formula & symmetry & case & functional & class margin from G₀W₀ quasiparticle energies [eV] & E_inv (G0W0, negative for inverted bands) [eV] & lasting inversion energy from one-shot GW [eV] \\
\hline
Sb & R-3m & start: HSE06 & G0W0@HSE06 with spin-orbit coupling & 1.10 & -1.10 & -1.10 \\